First-principles data

## Cd2AsCl in P3m1
GGA-PBE results
remark: doubtful
modulus of rigidity (Hill average): 5.47 GPa
isotropic Young's modulus in the Voigt–Reuss–Hill (VRH) scheme: 15.25 GPa
C11: 48.58 GPa
C12: 41.11 GPa
C13: 11.54 GPa
C33: 23.73 GPa

## Sn2CdMgSi4O12 in C2
MACE-MPA-0 (machine-learned potential) results
modulus of rigidity (Hill average): 42.80 GPa
isotropic Young's modulus in the Voigt–Reuss–Hill (VRH) scheme: 111.6 GPa
maximum phonon frequency at Γ (simulation cell): 964.6 cm^-1
ΔE_mix vs. C2/c CdSnSi2O6 and C2/c MgSnSi2O6: 4.299 meV per atom
νH: 0.304
polycrystalline longitudinal sound velocity: 5.856 km/s

## Cr2MgSe4 in Fd-3m
GGA-PBEsol results
modulus of rigidity (Hill average): 24.13 GPa
isotropic Young's modulus in the Voigt–Reuss–Hill (VRH) scheme: 65.19 GPa
C11: 92.39 GPa
C12: 63.01 GPa
C44: 33.66 GPa
maximum local spin moment: 2.806 Bohr magnetons

## Zr3Ge3N8 in R-3m
GGA-PBEsol results
modulus of rigidity (Hill average): 75.95 GPa
isotropic Young's modulus in the Voigt–Reuss–Hill (VRH) scheme: 202.9 GPa
C11: 318.5 GPa
C12: 152.0 GPa

## In2Al2PAs3 in Pmm2
GGA-PBE results
modulus of rigidity (Hill average): 33.29 GPa
isotropic Young's modulus in the Voigt–Reuss–Hill (VRH) scheme: 84.42 GPa
ΔE_mix vs. Pmm2 In4PAs3 and Pmm2 Al4PAs3: 16.07 meV per atom
νH: 0.268
estimated Vickers hardness (empirical correlation): 5.027 GPa
polycrystalline longitudinal sound velocity: 4.898 km/s

## AlGa2InO6 in Cm
MACE-MPA-0 (machine-learned potential) results
modulus of rigidity (Hill average): 64.21 GPa
isotropic Young's modulus in the Voigt–Reuss–Hill (VRH) scheme: 167.3 GPa
maximum phonon frequency at Γ (simulation cell): 739.7 cm^-1
ΔE_mix vs. Cm Ga3AlO6 and Cm In3AlO6: -10.59 meV per atom
νH: 0.302
polycrystalline longitudinal sound velocity: 6.478 km/s

## Zn3CdTe2Se2 in Fmm2
PET-MAD-S 1.6 (machine-learned potential) results
modulus of rigidity (Hill average): 22.59 GPa
isotropic Young's modulus in the Voigt–Reuss–Hill (VRH) scheme: 58.81 GPa
maximum phonon frequency at Γ (simulation cell): 203.5 cm^-1
ΔE_mix vs. P-4m2 Cd2TeSe and P-4m2 Zn2TeSe: 6.866 meV per atom
νH: 0.302
polycrystalline longitudinal sound velocity: 3.789 km/s

## ordered CdAs0.5P1.5 in C2
GGA-PBEsol results
modulus of rigidity (Hill average): 26.04 GPa
isotropic Young's modulus in the Voigt–Reuss–Hill (VRH) scheme: 66.77 GPa
maximum phonon frequency at Γ (simulation cell): 441.3 cm^-1
ΔE_mix vs. I4122 CdAs2 and I4122 CdP2: 9.819 meV per atom
νH: 0.282
polycrystalline longitudinal sound velocity: 4.196 km/s